Simulation summary

[HSE06] Ti3MnPd4 (P4/mmm): computed VBM–CBM gap = 0.00 eV
[r²SCAN] Ba2Sr2Zn3F14 (P3): computed VBM–CBM gap = 5.63 eV
[r2SCAN+SOC] Y5TeSe5 (010) surface (C2/m), thickness t = 8.6 Å: computed VBM–CBM gap = 0.00 eV
[r²SCAN] MgCdS2, thin (010)-oriented layer, approximately 13 Å thick, with Sn on the outermost Mg sites: computed VBM–CBM gap = 0.76 eV
[PBEsol+D3(BJ)] Sr2AgBi (110) surface (Fm-3m), thickness t = 8.4 Å: computed VBM–CBM gap = 0.00 eV
[HSE06] Co5GeSi4 (110) surface (P4/m), thickness t = 18.1 Å: computed VBM–CBM gap = 0.00 eV
[HSE06] PdAg3, thin (100)-oriented layer, ~12 Å slab cut parallel to {0001} of the hexagonal parent structure, with Zn occupying the outermost Ag sites: computed VBM–CBM gap = 0.00 eV
[r2SCAN+D3(BJ)-ATM+SOC] Hf5PtZn4 (P4/mmm), (101) surface, 9.7 Å film: computed VBM–CBM gap = 0.00 eV
[HSE06] RhCoNiAl3 (P3m1): computed VBM–CBM gap = 0.00 eV
[SOGGA] Na3AuO2 (100) surface (P42/mnm), thickness t = 4.8 Å: computed VBM–CBM gap = 1.58 eV
[HSE06] Hf2RuAl3 (P63/mmc): computed VBM–CBM gap = 0.00 eV
[GGA-PBEsol] PdAu2In3Sn (P-1): computed VBM–CBM gap = 0.00 eV
[BEEF-vdW] Co3Si (010) surface (Cmcm), thickness t = 3.7 Å: computed VBM–CBM gap = 0.00 eV [measured: bulk Co3Si (phase not stated): band gap 0 eV (metallic, no gap)]
[M08-SO] Li2V2Os2SnPb (P-4m2): computed VBM–CBM gap = 3.10 eV
[GGA-PBEsol] BaSr2Au6 (P6/mmm): computed VBM–CBM gap = 0.00 eV
[MVS] Pb4SSeTe2 (Pmmm): computed VBM–CBM gap = 0.36 eV
[HSE06] Y2PtSi (P21/m): computed VBM–CBM gap = 0.00 eV
[HSE06] Sc2HfIn3 (101) surface (P4/mmm), thickness t = 9.2 Å: computed VBM–CBM gap = 0.00 eV
[SG4] Sc4Ru3Si (P4/mmm), (110) surface, 9.1 Å film: computed VBM–CBM gap = 0.00 eV
[HSE06] Cs2VF4 (100) surface (I4/mmm), thickness t = 4.2 Å (remark: not the ground state): computed VBM–CBM gap = 1.91 eV
[vdW-DF-C09] W3RuIr2 (101) surface (P4/mmm), thickness t = 8.0 Å: computed VBM–CBM gap = 0.00 eV
[GGA-PBEsol] SrMgSi (Pnma): computed VBM–CBM gap = 0.00 eV
[HSE06] Zn4SSeTe2 (P-4m2): computed VBM–CBM gap = 1.93 eV
[HSE06] La2Y3 (R-3m): computed VBM–CBM gap = 0.00 eV